La2PTe in R3m, neutral antisite Te on the P sublattice, 28 atoms/cell / r2SCAN meta-GGA / mean outward shift of the defect site's first shell of neighbours 0.171 Å / largest shift of a host atom 0.184 Å
ordered Sn0.5Ge0.5Te in C2, neutral vacant Sn site (site 3 of 3), 36 atoms/cell / r2SCAN meta-GGA / mean outward shift of the defect site's first shell of neighbours 0.002 Å / largest shift of a host atom 0.331 Å